Simulation summary

When Mo5Si3C (P63/mcm) is calculated with r²SCAN, the rigidity modulus is 129 GPa and the E-modulus is 331 GPa.